DFT results

Pd2NCl [P4_2]; PET-MAD-S 1.6 (machine-learned potential); elastic constant C11: 13.25 GPa; elastic constant C12: 49.50 GPa; elastic constant C13: 33.17 GPa; elastic constant C33: 48.08 GPa; elastic constant C44: 1.50 GPa
HgCdSe2 [P-4m2], keeping the CdHgS2 lattice; PET-OMat-S (machine-learned potential) (remark: without LO-TO splitting); top zone-centre optical mode: 215 1/cm